Simulation summary

1. VMoRuPt [No. 47]: DFT (r2SCAN) absorptive part of the interband relative permittivity at 3 eV 27, absorptive part of the interband relative permittivity at 5 eV 8.8
2. La2Cu15Zn2 [R-3m]: DFT (r2SCAN) absorptive part of the interband relative permittivity at 3 eV 10, absorptive part of the interband relative permittivity at 5 eV 5.7
3. LiGdPt4 [F-43m]: DFT (r2SCAN) absorptive part of the interband relative permittivity at 3 eV 13, absorptive part of the interband relative permittivity at 5 eV 6.1
4. Rh5Pt4Zn [Pmmm]: DFT (r2SCAN) absorptive part of the interband relative permittivity at 3 eV 13, absorptive part of the interband relative permittivity at 5 eV 4.7